DFT results

compound; symmetry; case; functional; theoretical bandgap energy [eV]
Ga4Se3S; C2/m; sheet, 3 layers; r2SCAN+D3(BJ); 1.91
(0001) AgAu₃ surface; P6₃/mmc; 9.6 Å film; HSE06; 0.00
(001) NTiV surface; P2₁/c; 8.6 Å film; MS-B86bl; 0.00
(001) CoNb surface; Pnma; 7.5 Å film; HISS; 0.00